Calculated properties

Crystal & Symmetry & Theory & Computed band gap [eV] \\
\hline
GaB4AsSb4 & Cm & HSE06 & 0.5 \\